Computed values

Within r2SCAN+rVV10, CrInSe3 [Pnma, No. 62] is found to have a root mean square displacement (RMSD) of In along the crystallographic a axis at 298 K of 0.138 Å, a b-axis RMS displacement of In at 298 K of 0.112 Å, an rms vibrational amplitude of indium in the c direction at 298 K of 0.134 Å, a root mean square displacement (RMSD) of Cr along the crystallographic a axis at 298 K of 0.107 Å, a b-axis RMS displacement of Cr at 298 K of 0.094 Å and an rms vibrational amplitude of chromium in the c direction at 298 K of 0.103 Å.
Within r2SCAN with spin–orbit coupling, holes in SnMgSr [Pnma, No. 62] (remark: The undoped crystal's own electrons and holes change the coefficient by 10 μV/K or more up to 10¹⁹ per cm³ at 300 K, up to 10²⁰ at 600 K and up to 10²⁰ at 900 K, and the second set's often at heavier doping and lower temperature too. Those values, of which some even have their sign reversed, hang on the overlap, and on giving electrons and holes the same relaxation time. r2SCAN can close a real gap. HSE06 gives these bands no gap) is found to have a thermoelectric power (TEP) at 600 K with doping of 1e+18 per cubic centimetre of -43 μV/K, a thermoelectric power (TEP) at 600 K with doping of 1e+19 per cubic centimetre of -28 μV/K, a thermoelectric power (TEP) at 600 K with doping of 1e+20 per cubic centimetre of 76 μV/K and a thermoelectric power (TEP) at 600 K with doping of 1e+21 per cubic centimetre of 47 μV/K.
Within r2SCAN+rVV10, GeSeS [Pmm2] (at 300 K) is found to have an a-axis lattice thermal conductivity of 29 W m-1 K-1, a lattice thermal conductivity along the b axis of 22 W m-1 K-1 and a c-axis lattice thermal conductivity of 1.2 W m-1 K-1.
Within HSE06 with spin–orbit coupling, conduction-band electrons in Na3POS3 [Cmc2_1, No. 36] is found to have a highest power factor normalised by the relaxation time at room temperature with a Seebeck coefficient of magnitude no less than 100 microvolts per K of 3.7 ×10¹⁰ W/(m K² s) and a highest power factor normalised by the relaxation time at 600 K with a Seebeck coefficient of magnitude no less than 100 microvolts per K of 13 ×10¹⁰ W/(m K² s).
Within r2SCAN+rVV10, AlSe [P-6m2, No. 187] is found to have a √⟨u²⟩ per Cartesian component for Al at 298 K of 0.116 Å and a √⟨u²⟩ per Cartesian component for Se at 298 K of 0.114 Å.
VCrSc2O6 [R3, No. 146] was studied in PBEsol+U, where its highest LO frequency of the IR-active modes equals 697 cm^-1.
Within r2SCAN meta-GGA, RhZnCuO4 [Imma, No. 74] is found to have a Cu-projected mean phonon frequency of 241 cm^-1, a Zn-projected mean phonon frequency of 179 cm^-1, a Rh-projected mean phonon frequency of 265 cm^-1 and an O-projected mean phonon frequency of 458 cm^-1.
Electrons in CaAu2SnSe4 [I222] was studied in HSE06 with spin–orbit coupling, where its thermoelectric power (TEP) at room temperature with doping of 1e+18 per cubic centimetre equals -403 μV/K, its thermoelectric power (TEP) at room temperature with doping of 1e+19 per cubic centimetre equals -210 μV/K, its thermoelectric power (TEP) at room temperature with doping of 1e+20 per cubic centimetre equals -71 μV/K and its thermoelectric power (TEP) at room temperature with doping of 1e+21 per cubic centimetre equals -48 μV/K.